DFT results

With r²SCAN, we obtain for the (101) face of eta-Ta2N3 a surface energy per unit area of 1.9 J m⁻².